DFT results

P3121 BeF2(10-10) on P3221 SiO2(01-11) | r2SCAN+rVV10 with HSE06 band edges | valence band offset of BeF₂ with respect to SiO₂: -2.54 eV | conduction band offset of BeF₂ with respect to SiO₂: 0.664 eV
F-43m ZnS(110) on Pnma GeSe(001) | r2SCAN+rVV10 with HSE06 band edges | valence band offset of ZnS with respect to GeSe: -1.22 eV | conduction band offset of ZnS with respect to GeSe: 0.852 eV
lanthanum oxybromide (001) (P4/nmm)/indium monoselenide (0001) (P6₃/mmc) heterostructure | r2SCAN+rVV10 with HSE06 band edges | valence band offset of LaOBr with respect to InSe: -1.97 eV | conduction band offset of LaOBr with respect to InSe: 1.93 eV
zirconium disulfide (0001) (P3̄m1)/calcium orthostannate (010) (Pbam) heterostructure | r2SCAN+rVV10 with HSE06 band edges | valence band offset of ZrS₂ with respect to Ca₂SnO₄: 2.17 eV | conduction band offset of ZrS₂ with respect to Ca₂SnO₄: -0.635 eV
RbLuO₂(0001) (R3̄m)/RbTmO₂(0001) (R3̄m) heterostructure, lattice match 2 | r2SCAN+rVV10 with HSE06 band edges (remark: 4f levels left out) | valence band offset of RbLuO₂ with respect to RbTmO₂: -0.0486 eV | conduction band offset of RbLuO₂ with respect to RbTmO₂: 0.00481 eV
Fm-3m SrO(100) on P-3m1 Tm2O2S(01-11) | r2SCAN+rVV10 with HSE06 band edges (remark: 4f levels left out) | valence band offset of SrO with respect to Tm₂O₂S: -0.407 eV | conduction band offset of SrO with respect to Tm₂O₂S: 0.236 eV
P3121 AlPO4(0001) on I-42d CuBS2(103) | r2SCAN+rVV10 with HSE06 band edges | valence band offset of AlPO₄ with respect to CuBS₂: -2.30 eV | conduction band offset of AlPO₄ with respect to CuBS₂: 2.80 eV
Fm-3m RbF(100) on R-3m RbErS2(10-11) | r2SCAN+rVV10 with HSE06 band edges (remark: 4f levels left out) | valence band offset of RbF with respect to RbErS₂: -2.54 eV | conduction band offset of RbF with respect to RbErS₂: 2.04 eV
strontium fluoride (110) (Fm3̄m)/cesium chloride (110) (Pm3̄m) heterostructure | r2SCAN+rVV10 with HSE06 band edges | valence band offset of SrF₂ with respect to CsCl: -2.47 eV | conduction band offset of SrF₂ with respect to CsCl: 0.00822 eV
zinc germanium nitride (100) (Pna2₁)/hafnium oxide (101̄) (P2₁/c) heterostructure | r2SCAN+rVV10 with HSE06 band edges | valence band offset of ZnGeN₂ with respect to HfO₂: 0.839 eV | conduction band offset of ZnGeN₂ with respect to HfO₂: -1.56 eV
gallium arsenide (110) (F4̄3m)/ScAl₃N₄(010) (Cm) [wurtzite (11-20)] heterostructure | r2SCAN+rVV10 with HSE06 band edges | valence band offset of GaAs with respect to ScAl₃N₄: 2.05 eV | conduction band offset of GaAs with respect to ScAl₃N₄: -1.68 eV
potassium fluoride (100) (Fm3̄m)/tantalum(V) nitride (110) (Cmcm) heterostructure | r2SCAN+rVV10 with HSE06 band edges | valence band offset of KF with respect to Ta₃N₅: -4.11 eV | conduction band offset of KF with respect to Ta₃N₅: 2.05 eV
SrGd₂O₄(001) (Pnma)/tin dioxide (110) (P4₂/mnm) heterostructure | r2SCAN+rVV10 with HSE06 band edges (remark: 4f levels left out) | valence band offset of SrGd₂O₄ with respect to SnO₂: 1.79 eV | conduction band offset of SrGd₂O₄ with respect to SnO₂: 4.03 eV
barium selenide (100) (Fm3̄m)/beryllium fluoride (101̄1) (P3₁21) heterostructure | r2SCAN+rVV10 with HSE06 band edges | valence band offset of BaSe with respect to BeF₂: 6.88 eV | conduction band offset of BaSe with respect to BeF₂: -1.52 eV
magnesium fluoride (101) (P4₂/mnm)/lead metaantimonate (101̄1) (P3̄1m) heterostructure, lattice match 2 | r2SCAN+rVV10 with HSE06 band edges | valence band offset of MgF₂ with respect to PbSb₂O₆: -3.11 eV | conduction band offset of MgF₂ with respect to PbSb₂O₆: 3.31 eV
rubidium iodide (100) (Fm3̄m)/lanthanum oxyorthosilicate (100) (P2₁/c) heterostructure | r2SCAN+rVV10 with HSE06 band edges | valence band offset of RbI with respect to La₂SiO₅: 0.731 eV | conduction band offset of RbI with respect to La₂SiO₅: -0.905 eV